Computed values

We ran BLYP on cubic MgO$_{4}$Sc$_{2}$ (Fd$\bar{3}$m, no. 227) and found that its ΔH$_{f}$ is -3.62 eV/atom.
When trigonal HfO$_{6}$WZr (P312, no. 149) is calculated with rMS-RPBEl, the ΔH$_{f}$ is -2.44 eV/atom.
When tetragonal AlGeNi$_{5}$ (P4/mmm, no. 123) is calculated with DFT (PBEsol), the ΔH$_{f}$ is -0.21 eV/atom.
We ran vdW-DF-cx on rhombohedral Cu$_{5}$W (R32, no. 155) (remark: doubtful: it includes the strain energy of another functional's geometry) and found that its ΔH$_{f}$ is 0.35 eV/atom.
When Hf2ZrMoSi2 (Fmm2) is calculated with HSE06 hybrid DFT, the ΔH$_{f}$ is -0.65 eV/atom.
We ran PET-OMat-S (machine-learned potential) on Mg4AuSn (I422) and found that its ΔH$_{f}$ is -0.22 eV/atom.
When tetragonal Co$_{3}$V$_{2}$ (I4/mmm, no. 139) is calculated with DFT (PBEsol), the ΔH$_{f}$ is -0.12 eV/atom.
When tetragonal MnRh$_{2}$Ta (P4/mmm, no. 123) is calculated with DFT (PBEsol), the ΔH$_{f}$ is -0.42 eV/atom.